## CdZnTe2 (R3m), +2% (0001) biaxial strain, out-of-plane dimension fixed
HSE06@PBE results
computed smallest direct gap: 1.226 eV

## La3Cr5PbO14 (P321)
PBE+U results
largest spin moment on one atom: 2.920 μB

## GeSi4 (R3m), uniaxial strain ε = +1% along [0001]
GFN1-xTB (tight binding) results
energy relative to the unstrained cell: 0.926 meV/atom
uniaxial stress, positive in tension: 1.326 GPa

## GaRu3C (Pm-3m)
PBE results
lowest optical phonon at the zone centre (negative if imaginary): -66.99 cm⁻¹

## CuZr2 (I4/mmm)
EAM (force field) results
remark: doubtful: it relaxed to a cell whose proportions differ from the given one's by over 8%
lowest optical phonon at the zone centre (negative if imaginary): 152.4 cm⁻¹

## WMoSi4 (C2/m)
LDA results
lattice constant a: 8.406 Å
lattice constant b: 3.182 Å
lattice constant c: 6.363 Å
density: 8.267 g/cm³
mean distance to the nearest neighbour: 2.577 Å
β of the conventional cell: 112.2 °

## ZrTiSi2 (Pmn21), (001) in-plane biaxial strain of +1.2%
PBE results
density of states within about 0.2 eV of the Fermi level: 0.301 states/eV per atom
energy relative to the unstrained cell: 3.836 meV/atom
mean in-plane stress, positive in tension: 3.514 GPa

## BiSbTe3 (C2/m)
PBE results
remark: doubtful: the gap is so narrow that the bands may be crossed or inverted
computed band gap: 0.0 eV

## Cs4CoGe2O7 (P-1)
PBE+U results
formation energy: -1.9 eV per atom

## MoCrC2 (P63/mmc), (0001) in-plane biaxial strain of -3%
PET-OMat-S (machine-learned potential) results
volume: 9 Å³ per atom

## ScAlBi2 (R-3m)
PBE results
remark: without LO-TO splitting
highest zone-center phonon: 178 cm⁻¹

## zinc-blende GaP (F-43m), on the lattice of AlP
PBE+D4 results
computed band gap: 1.6 eV
experiment: unstrained GaP (sphalerite, F-43m): band gap 2.24 eV (298 K)

## SrCaCu2S4 (P4/mmm)
PBE results
remark: doubtful
density of states within about 0.2 eV of the Fermi level: 0.285 states/eV per atom

## cubic Mo4GaSe8
PBE results
magnetic moment: 0.1 μB per atom

## VSnS4 (Cmmm)
r2SCAN results
density of states within about 0.2 eV of the Fermi level: 0.285 states/eV per atom
spin polarisation near the Fermi level: 69.91 %
largest spin moment on one atom: 1.327 μB

## Sc2MnAlO6 (P4/mmm), at 8 GPa
r2SCAN results
density of states within about 0.2 eV of the Fermi level: 0.255 states/eV per atom
spin polarisation near the Fermi level: -34.11 %
largest spin moment on one atom: 2.479 μB